LaMnNP (P4/nmm), spins alternating (001) planes; TM (remark: doubtful: it includes the strain energy of another functional's geometry); E − EFM (FM-initialized reference) 7.28 meV per Mn atom